DFT results

r2SCAN meta-GGA gives holmium beryllium boride (HoBeB₄) (space group Cmmm) (remark: 4f moments left out) a total magnetic moment per atom of 0.00 Bohr magnetons per atom.

r2SCAN meta-GGA gives gallium aluminum nitride (GaAl₄N₅) (space group R3m) a modulus of rigidity of 127 GPa and a tensile modulus of 317 GPa.

HSE06 hybrid DFT gives thallous fluoride-I a hole Fermi surface complexity factor (HSE06) of 19.6, a mh* in the lightest direction (HSE06) of 1.48 mₑ, a HSE06 hole effective mass along the heaviest direction of 3.21 mₑ, a smallest HSE06 direct gap between the top two valence bands near the band edge of 0.26 eV, an assured p-type complexity factor at the HSE06 level of 19.6 and an assured hole density-of-states effective mass (HSE06) of 13.11 mₑ.

r2SCAN+U predicts that V₃B₇O₁₂NI (space group I-4c2) has a total magnetic moment per atom of 0.33 Bohr magnetons per atom.